Within PBE, trigonal HfWVC3 (P3m1) is found to have a lattice parameter along the a axis of 3.126 Å, a unit-cell parameter c of 7.535 Å, a density of 11.70 g/cm3, a mean nearest-neighbour distance of 2.171 Å and a minimum interatomic distance of 2.116 Å.